Simulation summary

| compound | symmetry | case | theory | ¹⁴N quadrupole coupling constant e²qQ/h [MHz] | spin density integrated over the atom's Voronoi cell [electrons] |
|---|---|---|---|---|---|
| wurtzite AlN | P63mc | Ca on Al's site next to Ca on Al's site, charge -1, spin 1/2, about Cs symmetry, nucleus: N with 4 Al at 1.88 to 1.91 Å, 2.89 Å from the atom with the most spin, mean of 2 alike | r2SCAN on HSE06 geometries | -0.32 | 0.018 |